DFT results

formula & system & theory & remark & initial-state chemical shift of the O 1s binding energy from its mean in the defect-free film [eV] & initial-state O 1s core-level shift (CLS) from the same atom's binding energy in the pristine structure [eV] \\
\hline
amorphous In-Zn mixed oxide with a molar In-to-Zn ratio of 1:1 & O atom (bonded to 1 In and 3 Zn; 3.21 Å from the defect) at an O vacancy holding one H (charge +1; as H on metal; the missing O was bonded to 2 In and 2 Zn; nearest metals Zn at 1.9 Å, In at 2.1 Å, In at 2.2 Å, Zn at 2.3 Å and Zn at 3.0 Å) & DFT (r2SCAN) & not checked against measurements; a learned potential made the glass; without the cell's charged background, about 0.2 eV higher per unit of positive charge; with the core hole its sign may differ & 0.26 & -0.08 \\
amorphous Ga2O3 & O atom (bonded to 3 Ga; 2.93 Å from the defect) at an O vacancy holding two H (charge 0; as two H on metals; the missing O was bonded to 3 Ga; nearest metals Ga at 1.9 Å, Ga at 2.2 Å, Ga at 2.6 Å, Ga at 2.7 Å and Ga at 2.9 Å) & DFT (r2SCAN) & not checked against measurements; a learned potential made the glass; with the core hole its sign may differ & -0.10 & 0.20 \\
amorphous Ga-Zn oxide (Ga:Zn = 1:5) & O atom (bonded to 1 Ga and 3 Zn; 3.66 Å from the defect) at interstitial H (charge +1; as a hydroxyl; nearest metals Zn at 2.3 Å, Zn at 2.4 Å, Zn at 2.4 Å, Ga at 2.6 Å and Zn at 3.1 Å) & DFT (r2SCAN) & not checked against measurements; a learned potential made the glass; includes a lasting rearrangement of the glass; without the cell's charged background, about 0.2 eV higher per unit of positive charge; with the core hole its sign may differ & 0.31 & 0.10 \\
amorphous In-Ga mixed oxide with a molar In-to-Ga ratio of 2:1 & O atom (bonded to 3 In; to 3 In and 1 Ga without the defect; 3.66 Å from the defect) at interstitial H (charge -1; as H on metal; nearest metals In at 2.0 Å, In at 2.0 Å, Ga at 3.0 Å, Ga at 3.2 Å and In at 3.5 Å) & DFT (r2SCAN) & not checked against measurements; a learned potential made the glass; usually not the lowest form at this charge; includes a lasting rearrangement of the glass; without the cell's charged background, about 0.2 eV higher per unit of positive charge; with the core hole its sign may differ & -0.05 & -0.31 \\
amorphous In-Zn mixed oxide with a molar In-to-Zn ratio of 1:5 & O atom (bonded to 4 Zn; 3.17 Å from the defect) at an O vacancy holding two H (charge +2; as one H on metal and a hydroxyl; the missing O was bonded to 4 Zn; nearest metals Zn at 1.9 Å, Zn at 2.0 Å, Zn at 2.2 Å, Zn at 2.4 Å and Zn at 2.7 Å) & DFT (r2SCAN) & not checked against measurements; a learned potential made the glass; without the cell's charged background, about 0.2 eV higher per unit of positive charge; with the core hole its sign may differ & 0.11 & 0.04 \\
amorphous 3:2:1 indium-gallium-zinc oxide & O atom (bonded to 1 In, 1 Ga and 1 Zn; 3.60 Å from the defect) at interstitial H (charge -1; as a hydroxyl; nearest metals Ga at 2.4 Å, In at 2.5 Å, In at 2.8 Å, In at 3.0 Å and In at 3.6 Å) & DFT (r2SCAN) & not checked against measurements; a learned potential made the glass; it may ionize in a larger cell; metals trap two of the electrons, and in HSE06 such forms are almost never as stable as charge +1; without the cell's charged background, about 0.2 eV higher per unit of positive charge; with the core hole its sign may differ & 0.11 & 0.10 \\
amorphous In-Ga mixed oxide with a molar In-to-Ga ratio of 1:5 & O atom (bonded to 3 Ga; 2.72 Å from the defect) at an O vacancy holding one H (charge +1; as H on metal; the missing O was bonded to 3 Ga; nearest metals Ga at 1.8 Å, Ga at 1.9 Å, Ga at 2.2 Å, Ga at 3.6 Å and Ga at 3.8 Å) & DFT (r2SCAN) & not checked against measurements; a learned potential made the glass; without the cell's charged background, about 0.2 eV higher per unit of positive charge; with the core hole its sign may differ & -0.36 & -0.10 \\
amorphous Ga-Zn mixed oxide with a molar Ga-to-Zn ratio of 5:1 & O atom (bonded to 2 Ga; to 3 Ga without the defect; 2.42 Å from the defect) at an O vacancy (charge +2; the missing O was bonded to 3 Ga; nearest metals Ga at 1.9 Å, Ga at 2.8 Å, Ga at 2.9 Å, Ga at 3.1 Å and Ga at 3.6 Å) & DFT (r2SCAN) & not checked against measurements; a learned potential made the glass; includes a lasting rearrangement of the glass; without the cell's charged background, about 0.2 eV higher per unit of positive charge; with the core hole its sign may differ & -1.04 & -1.28 \\
amorphous In-Ga mixed oxide with a molar In-to-Ga ratio of 1:1 & O atom (bonded to 1 In and 3 Ga; 2.91 Å from the defect) at interstitial H (charge -1; as a hydroxyl; nearest metals Ga at 2.3 Å, In at 2.6 Å, In at 2.7 Å, Ga at 2.7 Å and Ga at 2.7 Å) & DFT (r2SCAN) & not checked against measurements; a learned potential made the glass; metals trap two of the electrons, and in HSE06 such forms are almost never as stable as charge +1; includes a lasting rearrangement of the glass; without the cell's charged background, about 0.2 eV higher per unit of positive charge; with the core hole its sign may differ & -0.05 & -0.01 \\
amorphous In-Ga mixed oxide with a molar In-to-Ga ratio of 3:1 & O atom (bonded to 3 In and 1 Ga; 3.26 Å from the defect) at interstitial H (charge +1; as a hydroxyl; nearest metals In at 2.4 Å, In at 2.6 Å, In at 2.6 Å, In at 2.8 Å and In at 2.9 Å) & DFT (r2SCAN) & not checked against measurements; a learned potential made the glass; without the cell's charged background, about 0.2 eV higher per unit of positive charge; with the core hole its sign may differ & -0.21 & 0.01 \\
amorphous In-Zn mixed oxide with a molar In-to-Zn ratio of 2:1 & O atom (bonded to 4 In; 3.07 Å from the defect) at interstitial H (charge -1; as a hydroxyl; nearest metals Zn at 2.4 Å, Zn at 2.5 Å, In at 2.7 Å, In at 2.8 Å and In at 3.0 Å) & DFT (r2SCAN) & not checked against measurements; a learned potential made the glass; metals trap two of the electrons, and in HSE06 such forms are almost never as stable as charge +1; includes a lasting rearrangement of the glass; without the cell's charged background, about 0.2 eV higher per unit of positive charge; with the core hole its sign may differ & 0.10 & -0.59 \\
amorphous In-Ga-Zn oxide (In:Ga:Zn = 2:1:3) & O atom (bonded to 1 In, 1 Ga and 2 Zn; to 1 In, 1 Ga and 1 Zn without the defect; 3.12 Å from the defect) at an O vacancy holding two H (charge +2; as one H on metal and a hydroxyl; the missing O was bonded to 1 Ga and 3 Zn; nearest metals Zn at 1.9 Å, Zn at 2.0 Å, Zn at 2.3 Å, Ga at 3.1 Å and Zn at 3.4 Å) & DFT (r2SCAN) & not checked against measurements; a learned potential made the glass; without the cell's charged background, about 0.2 eV higher per unit of positive charge; with the core hole its sign may differ & 0.20 & 0.28 \\
amorphous In-Ga mixed oxide with a molar In-to-Ga ratio of 1:2 & O atom (bonded to 3 In and 1 Ga; 3.48 Å from the defect) at an O vacancy with one H 2.7 Å away (charge -1; as H on metal; the missing O was bonded to 1 In and 2 Ga; the metals nearest to the vacant site are Ga at 0.8 Å, In at 2.3 Å, Ga at 2.8 Å, Ga at 3.2 Å and Ga at 3.5 Å) & DFT (r2SCAN) & not checked against measurements; a learned potential made the glass; metals trap two of the electrons, and in HSE06 such forms are almost never as stable as charge +1; without the cell's charged background, about 0.2 eV higher per unit of positive charge; with the core hole its sign may differ & -0.32 & -0.10 \\
amorphous 2:1:1 indium-gallium-zinc oxide & O atom (bonded to 4 In; 3.75 Å from the defect) at interstitial H (charge -1; as a hydroxyl; nearest metals Zn at 2.6 Å, In at 2.7 Å, In at 3.0 Å, In at 3.1 Å and In at 3.1 Å) & DFT (r2SCAN) & not checked against measurements; a learned potential made the glass; metals trap two of the electrons, and in HSE06 such forms are almost never as stable as charge +1; includes a lasting rearrangement of the glass; without the cell's charged background, about 0.2 eV higher per unit of positive charge; with the core hole its sign may differ & -0.20 & -0.22 \\
amorphous Ga-Zn mixed oxide with a molar Ga-to-Zn ratio of 2:1 & O atom (bonded to 3 Ga; 1.72 Å from the defect) at interstitial H (charge +1; as a hydroxyl; nearest metals Ga at 2.4 Å, Ga at 2.5 Å, Zn at 2.5 Å, Ga at 2.6 Å and Ga at 3.4 Å) & DFT (r2SCAN) & not checked against measurements; a learned potential made the glass; includes a lasting rearrangement of the glass; without the cell's charged background, about 0.2 eV higher per unit of positive charge; with the core hole its sign may differ & -0.19 & 0.19 \\
amorphous In-Zn mixed oxide with a molar In-to-Zn ratio of 5:1 & O atom (of a hydroxyl; neighbours Zn at 2.04 Å (which has 5 O), In at 2.23 Å (5 O), In at 2.36 Å (6 O); H at 0.992 Å; 0.99 Å from the defect) at interstitial H (charge +1; as a hydroxyl; nearest metals Zn at 2.4 Å, In at 2.6 Å, Zn at 2.7 Å, In at 2.7 Å and In at 2.8 Å) & DFT (r2SCAN) & not checked against measurements; a learned potential made the glass; without the cell's charged background, about 0.2 eV higher per unit of positive charge; with the core hole its sign may differ & 0.86 & 1.58 \\
amorphous Ga-Zn mixed oxide with a molar Ga-to-Zn ratio of 1:1 & O atom (bonded to 1 Ga and 3 Zn; 3.47 Å from the defect) at an O vacancy holding one H (charge +1; as H on metal; the missing O was bonded to 1 Ga and 3 Zn; nearest metals Zn at 2.0 Å, Zn at 2.0 Å, Ga at 2.1 Å, Zn at 2.1 Å and Ga at 3.2 Å) & DFT (r2SCAN) & not checked against measurements; a learned potential made the glass; without the cell's charged background, about 0.2 eV higher per unit of positive charge; with the core hole its sign may differ & -0.52 & -0.19 \\
amorphous Ga-Zn mixed oxide with a molar Ga-to-Zn ratio of 1:2 & O atom (bonded to 4 Zn; 3.21 Å from the defect) at an O vacancy (charge +2; the missing O was bonded to 1 Ga and 2 Zn; nearest metals Zn at 2.4 Å, Ga at 2.4 Å, Zn at 3.0 Å, Zn at 3.2 Å and Zn at 3.5 Å) & DFT (r2SCAN) & not checked against measurements; a learned potential made the glass; without the cell's charged background, about 0.2 eV higher per unit of positive charge; with the core hole its sign may differ & 0.59 & 0.35 \\
amorphous In-Ga-Zn oxide (In:Ga:Zn = 1:3:2) & O atom (bonded to 1 In, 1 Ga and 2 Zn; 3.44 Å from the defect) at an O vacancy (charge 0; the missing O was bonded to 1 In and 2 Zn; nearest metals Zn at 1.8 Å, In at 1.8 Å, Zn at 1.8 Å, In at 3.4 Å and In at 3.4 Å) & DFT (r2SCAN) & not checked against measurements; a learned potential made the glass; with the core hole its sign may differ & 0.58 & -0.05 \\
amorphous phase of InGaZnO4 (3 K/ps quench) & O atom (bonded to 2 In and 1 Ga; 2.74 Å from the defect) at an O vacancy holding one H (charge +1; as H on metal; the missing O was bonded to 2 In and 2 Zn; nearest metals Zn at 1.9 Å, In at 2.0 Å, Zn at 2.3 Å, In at 2.4 Å and Ga at 3.4 Å) & DFT (r2SCAN) & not checked against measurements; a learned potential made the glass; without the cell's charged background, about 0.2 eV higher per unit of positive charge; with the core hole its sign may differ & 0.06 & 0.04 \\
amorphous 1:1:4 indium-gallium-zinc oxide & O atom (bonded to 1 Ga and 3 Zn; to 1 Ga and 2 Zn without the defect; 2.41 Å from the defect) at an O vacancy with one H 3.4 Å away (charge -1; as H on metal; the missing O was bonded to 1 Ga and 2 Zn; the metals nearest to the vacant site are Zn at 1.6 Å, Zn at 1.7 Å, Zn at 2.1 Å, Zn at 2.2 Å and Zn at 3.3 Å) & DFT (r2SCAN) & not checked against measurements; a learned potential made the glass; it may ionize in a larger cell; metals trap two of the electrons, and in HSE06 such forms are almost never as stable as charge +1; includes a lasting rearrangement of the glass; without the cell's charged background, about 0.2 eV higher per unit of positive charge; with the core hole its sign may differ & 0.12 & 0.08 \\
amorphous In-Zn mixed oxide with a molar In-to-Zn ratio of 1:2 & O atom (bonded to 4 Zn; 3.40 Å from the defect) at an O vacancy holding one H (charge +1; as H on metal; the missing O was bonded to 2 In and 2 Zn; nearest metals Zn at 1.9 Å, In at 2.1 Å, In at 2.2 Å, Zn at 2.7 Å and Zn at 3.4 Å) & DFT (r2SCAN) & not checked against measurements; a learned potential made the glass; includes a lasting rearrangement of the glass; without the cell's charged background, about 0.2 eV higher per unit of positive charge; with the core hole its sign may differ & -0.23 & -0.06 \\
amorphous 5:1:3 indium-gallium-zinc oxide & O atom (bonded to 3 In; 3.23 Å from the defect) at an O vacancy with one H 2.4 Å away (charge -1; as H on metal; the missing O was bonded to 2 In, 1 Ga and 1 Zn; the metals nearest to the vacant site are In at 1.5 Å, In at 1.8 Å, Zn at 2.6 Å, Ga at 2.9 Å and Zn at 3.7 Å) & DFT (r2SCAN) & not checked against measurements; a learned potential made the glass; it may ionize in a larger cell; metals trap two of the electrons, and in HSE06 such forms are almost never as stable as charge +1; without the cell's charged background, about 0.2 eV higher per unit of positive charge; with the core hole its sign may differ & -0.67 & -0.26 \\
amorphous In-Ga-Zn oxide (In:Ga:Zn = 1:2:1) & O atom (bonded to 1 In and 2 Ga; 3.83 Å from the defect) at an O vacancy holding two H (charge +2; as one H on metal and a hydroxyl; the missing O was bonded to 2 Ga and 1 Zn; nearest metals Ga at 1.6 Å, Zn at 2.7 Å, Ga at 2.8 Å, Ga at 2.8 Å and Ga at 3.1 Å) & DFT (r2SCAN) & not checked against measurements; a learned potential made the glass; without the cell's charged background, about 0.2 eV higher per unit of positive charge; with the core hole its sign may differ & -0.01 & 0.24 \\
amorphous In-Ga-Zn oxide (In:Ga:Zn = 10:1:1) & O atom (bonded to 3 In and 1 Zn; 3.07 Å from the defect) at an O vacancy with one H 2.5 Å away (charge -1; as H on metal; the missing O was bonded to 3 In and 1 Ga; the metals nearest to the vacant site are Ga at 1.6 Å, In at 2.1 Å, In at 2.2 Å, In at 2.4 Å and In at 3.6 Å) & DFT (r2SCAN) & not checked against measurements; a learned potential made the glass; the structure isn't a minimum in HSE06; metals trap two of the electrons, and in HSE06 such forms are almost never as stable as charge +1; without the cell's charged background, about 0.2 eV higher per unit of positive charge; with the core hole its sign may differ & 0.18 & -0.09 \\
amorphous 1:3:6 indium-gallium-zinc oxide & O atom (bonded to 1 Ga and 2 Zn; 3.14 Å from the defect) at an O vacancy holding one H (charge +1; as H on metal; the missing O was bonded to 1 Ga and 3 Zn; nearest metals Ga at 1.8 Å, Zn at 2.0 Å, Zn at 2.3 Å, Zn at 2.8 Å and Ga at 3.4 Å) & DFT (r2SCAN) & not checked against measurements; a learned potential made the glass; without the cell's charged background, about 0.2 eV higher per unit of positive charge; with the core hole its sign may differ & 0.30 & 0.10 \\
amorphous In-Ga-Zn oxide (In:Ga:Zn = 4:1:1) & O atom (bonded to 1 In, 1 Ga and 2 Zn; 3.09 Å from the defect) at an O vacancy (charge 0; the missing O was bonded to 2 In, 1 Ga and 1 Zn; nearest metals Zn at 1.7 Å, Ga at 1.7 Å, In at 2.4 Å, In at 2.4 Å and Ga at 3.3 Å) & DFT (r2SCAN) & not checked against measurements; a learned potential made the glass; with the core hole its sign may differ & 0.07 & -0.07 \\
amorphous In-Ga-Zn oxide (In:Ga:Zn = 1:4:1) & O atom (bonded to 1 In and 2 Ga; 3.11 Å from the defect) at interstitial H (charge -1; as a hydroxyl; nearest metals Ga at 2.2 Å, Ga at 2.7 Å, Ga at 2.7 Å, Ga at 2.8 Å and In at 3.0 Å) & DFT (r2SCAN) & not checked against measurements; a learned potential made the glass; metals trap two of the electrons, and in HSE06 such forms are almost never as stable as charge +1; includes a lasting rearrangement of the glass; without the cell's charged background, about 0.2 eV higher per unit of positive charge; with the core hole its sign may differ & -0.07 & 0.04 \\
amorphous 3:1:1 indium-gallium-zinc oxide & O atom (neighbours Ga at 1.97 Å (which has 5 O), In at 2.13 Å (6 O), In at 2.13 Å (6 O), In at 2.60 Å (5 O); 2.71 Å from the defect) at an O vacancy holding two H (charge 0; as two H on metals; the missing O was bonded to 4 In; nearest metals In at 2.1 Å, In at 2.2 Å, In at 2.4 Å, In at 2.6 Å and In at 3.8 Å) & DFT (r2SCAN) & not checked against measurements; a learned potential made the glass; the structure isn't a minimum in HSE06; with the core hole its sign may differ & -0.31 & -0.38 \\
amorphous 2:3:1 indium-gallium-zinc oxide & O atom (bonded to 2 Ga and 1 Zn; 2.65 Å from the defect) at an O vacancy (charge +2; the missing O was bonded to 1 In and 2 Ga; nearest metals Ga at 1.9 Å, In at 2.0 Å, Ga at 2.2 Å, In at 2.9 Å and Ga at 3.6 Å) & DFT (r2SCAN) & not checked against measurements; a learned potential made the glass; includes a lasting rearrangement of the glass; without the cell's charged background, about 0.2 eV higher per unit of positive charge; with the core hole its sign may differ & 0.02 & 0.12 \\